An yttrium dopant on an aluminum site adjacent to the aluminum vacancy in wurtzite AlN (charge -1, spin 1, about Cs symmetry, nucleus: Al with 4 N at 1.86 to 1.90 Å, 1.86 Å from the atom with the most spin, mean of 2 alike) was studied in PBEsol on HSE06 geometries (remark: the sign means little, as η is near 1), where its quadrupole coupling eQVzz/h of ²⁷Al equals -3.50 MHz.